GGA-PBEsol gives the neutral Al vacancy (VAl) in AlCuAgTi (P4mm, no. 99) (32-atom cell, from the pure elements) (remark: doubtful) a defect formation enthalpy ΔHf of 2.8 eV. GGA-PBEsol gives a neutral Cu interstitial in Ba2Sc2O5 (Ima2) (36-atom cell, from the pure elements) a defect formation enthalpy ΔHf of 3.0 eV. HSE06 predicts that a neutral Se-on-Sn antisite defect (SeSn) (next to 4 S and 2 Se) in SnPbSSe (P2/m, no. 10) (32-atom cell, from the pure elements) (remark: doubtful: it includes the strain energy of another functional's geometry) has a defect formation enthalpy ΔHf of 2.6 eV. PET-OMat-S (machine-learned potential) predicts that a neutral Ni vacancy (site 4 of 5) in MoNi14Ge (P4/mmm) (32-atom cell, from the pure elements) has a defect formation enthalpy ΔHf of 1.2 eV. r²SCAN+SOC gives a neutral Ge-on-Rh antisite in LaRh2GaGe (I4mm) (25-atom cell, from the pure elements) (remark: doubtful: it includes the strain energy of another functional's geometry) a defect formation enthalpy ΔHf of 1.9 eV. GGA-PBEsol predicts that the neutral Bi vacancy (VBi) in BiGaRbH (P3m1, no. 156) (36-atom cell, from the pure elements) (remark: doubtful) has a defect formation enthalpy ΔHf of 2.2 eV. GGA-PBEsol predicts that a neutral Ir-on-Ga antisite defect (IrGa) in GaIr2Ti (I4/mmm, no. 139) (32-atom cell, from the pure elements) has a defect formation enthalpy ΔHf of 1.2 eV. PET-OMAD-S (machine-learned potential) gives the neutral Se vacancy (VSe) (next to 3 Mo) in ReMo3S4Se4 (Pmm2, no. 25) (24-atom cell, from the pure elements) (remark: doubtful: it includes the strain energy of another functional's geometry) a defect formation enthalpy ΔHf of 2.9 eV. r²SCAN+rVV10 predicts that a neutral Ge-on-Se antisite defect (GeSe) in PtGeS2Se (C2/m, no. 12) (30-atom cell, from the pure elements) has a defect formation enthalpy ΔHf of 1.7 eV. GGA-PBEsol gives the neutral Ni vacancy (VNi) (site 2 of 5) in GaNi14W (P4/mmm, no. 123) (32-atom cell, from the pure elements) a defect formation enthalpy ΔHf of 1.4 eV. r²SCAN+D3(BJ) predicts that a neutral S-on-Hf antisite defect (S_Hf) (next to 4 S and 2 Se) in VHf2S3Se3 (P1, no. 1) (36-atom cell, from the pure elements) (remark: doubtful: it includes the strain energy of another functional's geometry) has a defect formation enthalpy ΔHf of 6.0 eV. HSE06 predicts that a neutral Mg-on-Se antisite (site 2 of 4) in Mg3Cd3Se4Te2 (P3m1) (48-atom cell, from the pure elements) (remark: doubtful: it includes the strain energy of another functional's geometry) has a defect formation enthalpy ΔHf of 5.7 eV. LDA predicts that a neutral Ga-on-Bi antisite in BiGaO3 (Pnma) (40-atom cell, from the pure elements) (remark: doubtful: it includes the strain energy of another functional's geometry) has a defect formation enthalpy ΔHf of -0.2 eV. HSE06+D3(BJ) gives a neutral P vacancy in SiP (P-3m1) (36-atom cell, P-rich) (remark: doubtful: it includes the strain energy of another functional's geometry) a defect formation enthalpy ΔHf of 3.4 eV. r²SCAN+rVV10 gives the neutral Ti vacancy (VTi) in GaCr2Ti2S8 (Imm2, no. 44) (26-atom cell, from the pure elements) (remark: doubtful: it includes the strain energy of another functional's geometry) a defect formation enthalpy ΔHf of 6.0 eV. r²SCAN+SOC predicts that a neutral Sc-on-Al antisite defect (ScAl) in Al3Ga2PtSc3 (P-62m, no. 189) (27-atom cell, from the pure elements) (remark: doubtful: it includes the strain energy of another functional's geometry) has a defect formation enthalpy ΔHf of 1.1 eV. rev-vdW-DF2 gives the neutral Re vacancy (VRe) in Re2CoO8 (P-3, no. 147) (33-atom cell, from the pure elements) a defect formation enthalpy ΔHf of 10.4 eV. LDA predicts that a neutral Cu-on-Ag antisite defect (CuAg) (site 1 of 3) in Cu2Ag (Cm, no. 8) (36-atom cell, Cu-rich) (remark: doubtful: it includes the strain energy of another functional's geometry) has a defect formation enthalpy ΔHf of 0.6 eV. LDA predicts that the neutral Zr vacancy (VZr) (4-fold site) in GaZr4C2 (Cmcm, no. 63) (42-atom cell, from the pure elements) (remark: doubtful: it includes the strain energy of another functional's geometry) has a defect formation enthalpy ΔHf of 6.5 eV. HSE06 predicts that the neutral Al vacancy (VAl) (site 1 of 3) in Al3W (Pmm2, no. 25) (32-atom cell, Al-rich) (remark: doubtful: it includes the strain energy of another functional's geometry) has a defect formation enthalpy ΔHf of 1.2 eV. r²SCAN gives the neutral C vacancy (VC) (site 2 of 2) in Ta2ZrC3 (Immm, no. 71) (30-atom cell, from the pure elements) a defect formation enthalpy ΔHf of 1.0 eV. r²SCAN+rVV10 gives the neutral Zn vacancy (VZn) (site 1 of 2) in SnZn2As3 (Cc, no. 9) (36-atom cell, from the pure elements) (remark: doubtful: it includes the strain energy of another functional's geometry) a defect formation enthalpy ΔHf of 0.8 eV. HSE06 gives a neutral P-on-In antisite defect (PIn) in GaIn4P5 (I-4, no. 82) (30-atom cell, from the pure elements) (remark: doubtful: it includes the strain energy of another functional's geometry) a defect formation enthalpy ΔHf of 2.9 eV. MACE-MPA-0 (machine-learned potential) gives a neutral Ti vacancy in Li2BaTiO4 (I-42m) (32-atom cell, from the pure elements) a defect formation enthalpy ΔHf of 15.1 eV. SevenNet-0 (machine-learned potential) gives neutral F at an interstitial site (F_i) in Bi3TlCs4 (Pmm2, no. 25) (32-atom cell, from the pure elements) a defect formation enthalpy ΔHf of -3.9 eV. r²SCAN predicts that a neutral I vacancy in Mo3Se3I (R-3) (28-atom cell, from the pure elements) has a defect formation enthalpy ΔHf of 2.7 eV. rev-vdW-DF2 gives a neutral Ta vacancy (next to 6 Se) in TaWSe2Te2 (P3m1) (36-atom cell, from the pure elements) (remark: doubtful: it includes the strain energy of another functional's geometry) a defect formation enthalpy ΔHf of 3.6 eV. GGA-PBEsol gives the neutral Pt vacancy (VPt) (site 5 of 5) in GaPt12Y3 (P4/mmm, no. 123) (32-atom cell, from the pure elements) a defect formation enthalpy ΔHf of 1.4 eV. r²SCAN predicts that a neutral Co-on-Ru antisite defect (CoRu) (next to 1 Co, 5 Ru and 8 Ti) in CoRu3TaTi3 (P4mm, no. 99) (32-atom cell, from the pure elements) has a defect formation enthalpy ΔHf of 1.0 eV. optB88-vdW gives a neutral Se self-interstitial (Se_i) in Li4SSe (P4/mmm, no. 123) (48-atom cell, from the pure elements) (remark: doubtful: it includes the strain energy of another functional's geometry) a defect formation enthalpy ΔHf of 2.0 eV. AM05 predicts that a neutral Ga-on-P antisite defect (GaP) (next to 4 In) in Ga2In3P2Sb3 (Cm, no. 8) (30-atom cell, from the pure elements) (remark: doubtful: it includes the strain energy of another functional's geometry) has a defect formation enthalpy ΔHf of 1.6 eV. GGA-PBEsol gives neutral O at an interstitial site (O_i) in Pd7YSi2 (I4/mmm, no. 139) (30-atom cell, from the pure elements) a defect formation enthalpy ΔHf of 0.3 eV.